Computed values

We ran WC on Co₄NiPtGa₆ (I4/mmm) (under 15 GPa) and found that its calculated bandgap energy is 0.00 eV. We ran PBEsol on BaLaCu₂Sn₂ (P3̄m1) and found that its heat of formation is -0.51 eV/atom. When Cd₃Zn₄Te₇ (R3m) is calculated with LDA, the V/N is 29.9 Å3/atom. When TiNi₂Si₂ (Fmmm) is calculated with PBEsol, the near-Fermi-level density of states (DOS, window half-width ≈ 0.4 eV) is 0.679 states/eV per atom and the highest zone-center phonon frequency of the computed cell is 557.6 cm^-1. We ran N12-SX on Au₂In (Fd3̄m) and found that its near-Fermi-level density of states (DOS, window half-width ≈ 0.2 eV) is 0.379 states/eV per atom. When YCuMnGe2 (I-4m2) (-0.75% uniaxial strain along [110]) is calculated with HSE06, the near-Fermi-level density of states (DOS, window half-width ≈ 0.2 eV) is 0.305 states/eV per atom, the spin polarization near the Fermi level is -45.52 %, the largest on-site spin moment is 4.068 Bohr magnetons, the ΔE vs. the undeformed cell is 0.436 meV atom⁻¹ and the uniaxial tensile stress (negative in compression) is -1.002 GPa. When TaTiMn₄ (F4̄3m) is calculated with PBEsol, the second-order elastic constant C44 is 86.34 GPa, the largest on-site spin moment is 0.526 Bohr magnetons, the Poisson's ratio νH in the Hill approximation is 0.354, the polycrystalline longitudinal sound velocity is 5.686 km s⁻¹, the transverse elastic wave velocity in the polycrystal is 2.701 km s⁻¹ and the elastic-constant Debye temperature TD is 390.1 K. When Ga4NP2As (Cm) (+2.4% biaxial strain in the (001) plane) is calculated with SevenNet-0 (machine-learned potential) (remark: without LO-TO splitting), the maximum zone-center phonon frequency (no LO-TO splitting) is 370 cm^-1. When Y₃InS₆ (R3) is calculated with PBEsol, the incompressibility is 76 GPa. When BaSr₂Cd₂O₅ (C2/m) is calculated with r2SCAN, the minimum optical phonon frequency ω_min at the Γ point (imaginary modes negative) is -52.80 cm^-1, the mean electronic dielectric constant ε∞ is 4.343 and the mean long-wavelength refractive index is 2.084. We ran PBEsol on CaZnGeSe4 (I-4) and found that its second-order elastic constant C13 is 14.77 GPa, its second-order elastic constant C33 is 18.52 GPa, its second-order elastic constant C44 is 12.68 GPa, its Poisson's ratio νH in the Hill approximation is 0.354, its polycrystalline longitudinal sound velocity is 2.610 km s⁻¹ and its transverse elastic wave velocity in the polycrystal is 1.242 km s⁻¹. We ran HSE06 on ordered K₀.₅Rb₀.₅HF₂ (I422) and found that its calculated bandgap energy is 8.99 eV.